compound  space group  system  functional  remark  result
pristine β-Ga2O3(010)  -  C atom (in C2H5S; bonded to 3 H and C) of reacted EtSH (split into C2H5S (on Ga) and H (on O)), 0.73 nm⁻² coverage  r2SCAN on r2SCAN+rVV10 geometries  the surface is metastable, as it has a lower form; other products may be lower  Bader effective charge of carbon in the ground state -0.01 e; Bader charge of C with the core hole (hole charge included) -1.08 e; Bader electron gain ΔN of the adsorbate in response to core ionization (overestimates the transferred charge) 0.17
Ag substituting for Mo in amorphous MoN  -  mean of the per-site values  RPBE on r2SCAN geometries  not checked against measurements; a learned potential made the glass; other atoms move most in some hops; some hops end in hardly any well; only 2 sites gave a value; sites were chosen for an easy hop of the host's atom  activation barrier for a jump into an adjacent vacant Mo site 0.36 eV
Ge_Sn defect in a free-standing 1T-SnS2 monolayer  -  -  r2SCAN+rVV10  such values missed their lab check  double acceptor level (-/2-) above Ev 2.77 eV; double acceptor level (-/2-) below Ec -0.81 eV; Fermi-level position of the -1/-2 charge-state transition, with the vacuum level as zero -4.35 eV; transition level (2+/0) above Ev -0.13 eV; transition level (2+/0) below Ec 2.08 eV; Fermi-level position of the +2/0 charge-state transition, with the vacuum level as zero -7.24 eV
isolated neutral Au–Au atom pair  -  pair energy minus the sum of the isolated-atom energies, lowest state found  scalar-relativistic r2SCAN  not checked against measurements  pair interaction energy at an interatomic distance of 0.45 Å 8152.3 eV; pair interaction energy at an interatomic distance of 0.5 Å 5653.2 eV; pair interaction energy at an interatomic distance of 0.6 Å 2936.1 eV; pair interaction energy at an interatomic distance of 0.7 Å 1643.1 eV; pair interaction energy at an interatomic distance of 0.8 Å 959.1 eV; pair interaction energy at an interatomic distance of 0.9 Å 578.8 eV
low quartz (silicon dioxide)  -  complex formed by Al replacing Si and an O monovacancy (AlSi–VO), charge 0, spin 1/2, about C1 symmetry, nucleus: Al with 3 O at 1.67 to 1.69 Å, part of the defect, 3.09 Å from the atom with the most spin  PBEsol on HSE06 geometries  this charge is never the stable one; the isotropic part lacks core polarization  isotropic hyperfine parameter a for ²⁷Al 74.0 MHz; axial hyperfine coupling constant b of ²⁷Al with A∥ = a + 2b 7.63 MHz
alpha-Al2O3  R-3c  Br on O's site, net spin 0 μB at charge +5 and 1 μB at charge +4  r2SCAN  it has rearranged away from the named sites; one charge is never the lowest (negative U); an unsure charge correction; such barriers missed their lab check, and real ones can be far lower  classical hole-capture energy barrier from the crossing of the configuration-coordinate curves, initial charge +4 0.39 eV; Eb (Marcus), hole capture, q = +4 0.35 eV
an isolated pair of neutral B and Mn atoms  -  lowest electronic state found  scalar-relativistic r2SCAN  -  energy of the highest occupied orbital at an internuclear distance of 0.35 Å -3.31 eV; energy of the highest occupied orbital at an internuclear distance of 0.4 Å -2.40 eV; energy of the highest occupied orbital at an internuclear distance of 0.45 Å -1.80 eV; energy of the highest occupied orbital at an internuclear distance of 0.5 Å -1.46 eV; energy of the highest occupied orbital at an internuclear distance of 0.6 Å -3.04 eV; energy of the highest occupied orbital at an internuclear distance of 0.7 Å -3.22 eV
silicon carbide  P63mc, hexagonal  In on Si's site at the Si core of the basal 30° Shockley partial, 4H polytype, Burgers vector 1/3⟨1-100⟩, line along ⟨11-20⟩, glide plane (0001), core structure: glide set, with its core atoms paired along the line, one defect per 12.3 Å of line  r2SCAN  -  shortest interatomic distance to In at the core in charge state -1 2.15 angstrom; Löwdin charge on In at the dislocation core in charge state -1 0.72 e; distance from the dislocation core center to the most stable site, q = -1 2.7 angstrom; excess Voronoi volume of its most stable site in the clean dislocation core, for charge state -1 4.3 %